compound; system; theory; remark; result
reaction Co(acac)2(g) + 3 SiH2Cl2(g) → CoSi2(s) + CH3CHCHC(CH3)O(g) + CH3CCH(g) + SiCl2(g) + HCHO(g) + CO(g) + 4 HCl(g) + H2O(g); acac: acetylacetonate; ωB97M-V with measured sublimation enthalpies and rev-vdW-DF2's formation energy of the solid; this method missed its lab check; ΔH_rxn(298 K) 6.45 eV
the gas-phase dissociation CuCl(NMe3)⁻ → Cu(NMe3)⁻ (as loosely held pieces) + Cl; -; ωB97M-V//ωB97X-D3(BJ); "not checked against measurements; the ion is at best metastable; a dipole-bound anion wouldn't show in this basis"; ΔE of dissociation at 0 K 3.91 eV